Simulation summary

At the RPBE on r²SCAN+rVV10 geometries level, a short-circuited Ru(0001)/Hf<sub>0.5</sub>Zr<sub>0.5</sub>O<sub>2</sub>(111)/Ru(0001) capacitor with a polar Pca2_1 film (6 cation planes thick, ordered alloy, hcp Ru strained to fit the film, abrupt single-domain model, polarization counted from cubic fluorite, with 1 O added for each outermost cation at its top interface) (remark: not checked against measurements; such voltages were far off in lab checks, mostly with the wrong sign) shows a built-in potential at zero displacement field (top minus bottom electron barrier) of 0.57 V.